Y3Mg3Ir2Pd (space group P-62m), (11-20) surface, ending in Mg over 2 Y
functional: r2SCAN
work function: 3.05 eV

TbTaO4 (space group C2/c), F on O's site, site 8f at 0.16 0.29 0.66
functional: HSE06
remark: 4f levels left out
transition level above valence band (+1/0): 4.76 eV
transition level below conduction band (+1/0): 0.94 eV
transition level above valence band (0/-1): 4.97 eV
transition level below conduction band (0/-1): 0.74 eV

Cd3ZnTe4 (space group I-42m), tellurium-on-cadmium antisite defect (Te_Cd), 4d position, fractional coordinates 0, 0.5, 0.25, optimal growth conditions for forming this defect
functional: r2SCAN+rVV10 with HSE06 band edges
formation energy with Fermi level at valence band top (charge +2): 0.92 eV
formation energy with Fermi level at valence band top (charge +1): 1.05 eV
formation energy with Fermi level at valence band top (charge 0): 1.53 eV
formation energy with Fermi level at valence band top (charge -1): 2.90 eV
formation energy with Fermi level at valence band top (charge -2): 4.40 eV

(010)-oriented Au3F8 surface (space group P21/c), top layer F, then Au
functional: r2SCAN+rVV10
surface energy: 0.48 J/m²

BaSi6N8 (space group Imm2), Ba vacancy, in the growth that favours it most
functional: r2SCAN with HSE06 band edges
formation energy with Fermi level at valence band top (charge -2): 8.45 eV

tetragonal HfO2, substitutional scandium impurity at the hafnium site (Sc_Hf)
functional: r2SCAN with HSE06 band edges
transition level above valence band (+1/-1): 1.30 eV
transition level below conduction band (+1/-1): 5.07 eV

La4Bi2S9 (space group Pnma), vacancy on the lanthanum sublattice (V_La), on the 4c site with fractional coordinates (0.32, 0.25, 0.27)
functional: r2SCAN+rVV10 with HSE06 band edges
remark: further charges may be stable
transition level above valence band (+3/+1): 0.41 eV
transition level below conduction band (+3/+1): 1.29 eV
transition level above valence band (-1/-3): 0.72 eV
transition level below conduction band (-1/-3): 0.98 eV

MgTe0.25Se0.75 (space group P63mc), chemically disordered alloy
functional: r2SCAN+rVV10
formation energy: -1.34 eV per atom

Ge2TeSe (space group Pm), (001) surface, ending in Ge over Se
functional: r2SCAN+rVV10
work function: 3.63 eV

Si, pair made of a nickel interstitial defect and a bismuth substitutional (Ni_i–Bi_Si)
functional: HSE06
transition level above valence band (+1/0): 1.05 eV
transition level below conduction band (+1/0): 0.10 eV

PbSb2O6-type SrSb2O6 (space group P-31m), (10-10) surface, ending in half a plane of SrO2 over Sb
functional: r2SCAN
filled surface states above valence top: 0.74 eV
empty surface states below conduction bottom: 0.13 eV
tensile surface stress averaged over directions: 0.2 N/m

MgCdTe2 (space group I-42d), (102) surface, ending in MgCdTe2 over MgCdTe2, from the bulk band edges
functional: HSE06
electron affinity: 3.64 eV